DFT results

adsorbed Nb monomer at a type-B step (triangular microfacet) on Pt(111) / transition-state theory on r2SCAN+rVV10 with PBEsol's prefactor (remark: this method missed its lab check on barriers; the adatom is metastable, as it's lower once it enters or rearranges the surface; the slab's magnetism may be an artefact) / hop-over (roll-over) step-descent rate per path at 25 °C 0.00087 s⁻¹ / hop-over (roll-over) step-descent rate per path at 100 °C 1.2 s⁻¹ / hop-over (roll-over) step-descent rate per path at 250 °C 4500 s⁻¹ / hop-over (roll-over) step-descent rate per path at 400 °C 430000 s⁻¹
hydrolysis of the Al–N bond in the AlN cluster model Al(OH)$_2$(H$_2$O)-NH$_2$ by H2O in aqueous solution, +3 explicit H2O, pure H2O, hydrolysis / ωB97M-V/SMD//B3LYP-D4 (remark: this method missed its lab check; includes the metal's uptake of water; the metal may hold too few waters) / free energy of the pre-reaction complex with respect to the isolated reactants at 25 °C 7.8 kJ mol⁻¹ / G(TS) − ΣG(isolated reactants) for Al–N bond cleavage at 25 °C 34.3 kJ mol⁻¹ / ΔG of the product complex vs. separated reactants (25 °C) -7.4 kJ mol⁻¹
Y,W co-doped antipolar orthorhombic Pbca HfO$_2$ with 12.5% Y and 6.25% W on the cation sites, stress-free, Hf$_{26}$Y$_4$W$_2$O$_{64}$ SQS supercell, one configuration / LDA (remark: not checked against measurements) / computed band gap E$_g$ (counting any defect levels) 2.3 eV
glassy Y$_2$O$_3$, reaction Y-O + NH3 → Y-NH2 + H-O of one molecule with one Y-O bond, one scissile bond of 2.12 Å picked for a low-energy TS, attacked Y centre bearing 5 O, departing O bearing 4 Y at 96°, 98° and 160° to the scissile bond / PBE0-D3(BJ) on r2SCAN+rVV10 geometries (remark: not checked against measurements; a learned potential made the glass; other bonds change too; the search is unsure in glasses with a metal) / reactant complex energy with respect to the isolated molecule and the empty glass -0.20 eV
wurtzite AlN, $\mathrm{Na_{Al}}$ defect, overall spin moment 2 μB when the defect charge is +2, 3 μB when it is +1 / HSE06 (remark: the spin is unsure; may be a broken-symmetry spin state) / configuration coordinate displacement ΔQ for the +2/+1 transition 0.94 amu^½ Å / largest shift in atomic position between the relaxed +2 and +1 charge states 0.11 Å
OH-terminated amorphous HfO$_2$ (6.7 OH nm⁻²), band of the bend of OH bonded to two Hf (the 4th highest in wavenumber of 5 such; one mode per cell) at the reacting site before the step O-H* + MoO2Cl2 → O-MoO2Cl* + HCl, A$_{cell}$ = 1.2 nm² / PBEsol (remark: not checked against measurements; one small patch, and a learned potential made the glass) / IR intensity per cell with the field normal to the surface 25 km/mol
reaction SiCl4* → SiCl3* + Cl* on Si-terminated tetragonal MoSi2(112) precovered with 3.6 (Cp) per nm², lateral cell area: 1.65 nm² / rev-vdW-DF2 (remark: this method missed its lab check on clean surfaces' barriers; the barrier may be too high, as the path starts above the reactants' lowest state; the layer rearranges into a higher form than its reference, and a lower one may exist; the search may have missed a lower arrangement of the layer; the saddle is mainly another motion than the bond's breaking) / energy barrier for the surface reaction from the adsorbed initial state 2.73 eV / saddle-point energy with respect to the gaseous reactant 2.36 eV
glassy Ta$_2$O$_5$, one triplet O2 molecule, at rest in the lowest-energy site of one cell, centered 3.24 Å from the nearest atom of the pristine glass, shortest O–O contact 2.95 Å / r2SCAN+rVV10 (remark: a learned potential made the glass; the search can miss sites where the gas takes an electron or reacts) / highest harmonic frequency of the guest (host atoms fixed) 1630 1/cm / 2nd highest harmonic normal-mode frequency of the gas species with the glass network fixed 100 1/cm / 3rd highest harmonic normal-mode frequency of the gas species with the glass network fixed 80 1/cm / 4th highest harmonic frequency of the guest (host atoms fixed) 70 1/cm / 5th highest harmonic frequency of the guest (host atoms fixed) 60 1/cm / 6th highest harmonic frequency of the guest (host atoms fixed) 40 1/cm
an N dangling bond (backed by three Ga) with Se in place of the N near the interface of Si3N4 on the polar faces of Al0.25Ga0.75N, 1.0 Å into the Al0.25Ga0.75N from interface 2, the N face, (000-1), of Al0.25Ga0.75N against Si3N4 / HSE06 (remark: one site in one model) / total spin magnetization in charge state +1 1 μ_B / distance from the Se atom to its nearest bonded neighbor, Ga, in the +1 charge state 2.320 Å / atomic charge of Se in the intrinsic atomic orbital basis, charge state +1 0.03 e / maximum Hirshfeld spin moment on a single atom (N), charge state +1 0.55 μ_B
gas-phase dissociative ionization e⁻ + FeCpEt(CO)2 → FeCp(CO)2⁺ + C2H5 + 2 e⁻ / B2GP-PLYP-D3(BJ)//ωB97X-D3(BJ) (remark: not checked against measurements) / thermochemical threshold E$_{th}$(0 K) 9.54 eV
unmodified GaN (10$\bar{1}$0) surface, ordered monolayer of the amine C10H6F17N (R-NH2 → RNH2*, R = 1H,1H,2H,2H-perfluorodecyl), surface density 2.03 molecules per nm², 1 in each cell / BEEF-vdW on rev-vdW-DF2 geometries (remark: not checked against measurements; protons moved, so the layer isn't quite the equation's product) / monolayer formation energy per molecule from the uncoated substrate and the vapor (negative values favorable) -2.63 eV
subsurface O_i below the stepped Ru(10$\bar{1}$5) surface, 5 O adatoms per cell (4.9 nm⁻²), the most weakly bound one moved to its preferred subsurface site no deeper than 2.15 Å while the rest remain adsorbed / BEEF-vdW on rescaled rev-vdW-DF2 geometries (remark: the same calculation in rev-vdW-DF2 missed its lab check on pure metals) / E$_{rel}$ with respect to O_ads 1.98 eV
AlRh (Pm$\bar{3}$m), tensile axis ∥ [111], all other σ$_{ij}$ = 0 / RPBE (remark: the same calculation in r2SCAN missed its lab check; in r2SCAN an instability sets in before the peak) / theoretical tensile strength, taken at the first true-stress peak 18.8 GPa
amorphous In-Zn-O with In:Zn = 1:2, O atom (bonded to 1 In and 3 Zn; 3.40 Å from the defect) at an O vacancy (charge 0; the missing O was bonded to 2 In and 2 Zn; nearest metals In at 1.5 Å, Zn at 1.9 Å, Zn at 2.4 Å, In at 2.5 Å and Zn at 2.9 Å) / HSE06 on r2SCAN geometries (remark: such values missed their lab check; a learned potential made the glass; includes a lasting rearrangement of the glass; the sign means little, as η is near 1) / ¹⁷O QCC (C_Q) -2.67 MHz
Zr (P6$_3$/mmc), Mn impurity / PBEsol on r2SCAN geometries (remark: the same calculation in r2SCAN missed its lab check) / equilibrium activation energy for diffusion by the interstitial mechanism, relative to its most stable site 0.66 eV
C (Fd$\bar{3}$m), ($\mathrm{Sn_{C}}$–$\mathrm{C_{i}}$) defect complex, charge +1, Cs symmetry, local vibrational mode: the highest of 4 found about its light atoms / r²SCAN (remark: the defect has a further local mode, which wasn't calculated) / change in harmonic wavenumber when the defect's carbon-12 atom is replaced by carbon-13 -46.1 1/cm